First-principles data

At the DFT-PBE level, Lu<sub>2</sub>MoN<sub>2</sub>O<sub>2</sub> (space group P-6m2, no. 187) (P = 2.5 GPa) shows a V/N of 13 A^3/atom.